compound  symmetry  functional  result
Ni3Si  Pm-3m, #221  r2SCAN+rVV10  DFT (r2SCAN+rVV10) work of adhesion to the copper (111) surface 3.98 J/m²
CSc5  R-3m, #166  r2SCAN+rVV10  DFT (r2SCAN+rVV10) work of adhesion to the copper (111) surface 3.31 J/m²; adhesion-to-cohesion ratio for contact with copper (111) at the r²SCAN-rVV10 level 0.888
N3OTi8  C2/m, #12  r2SCAN+rVV10  DFT (r2SCAN+rVV10) work of adhesion to the copper (111) surface 2.91 J/m²